1. intermetallic ScPdGa (P-6m2), neutral Sc antisite on the Ga site (ScGa), relative to the pure elements, supercell of 36 atoms: SevenNet-0 (machine-learned potential) formation energy 0.78 eV
2. W3Ti5Si8 (tungsten titanium silicide) (Pmm2), neutral vacancy on the Si sublattice (VSi) (site 2 of 4), relative to the pure elements, supercell of 32 atoms: HSE06 (remark: doubtful: it includes the strain energy of another functional's geometry) formation energy 2.56 eV